Simulation summary

Q: What does r2SCAN give for a gallium dopant on a calcium site (GaCa) in fluorite CaF2?
A: The shortest Ga–F bond length, q = -3 is 2.41 Å and the off-centre displacement of the Ga atom at charge -3 is 0.82 Å.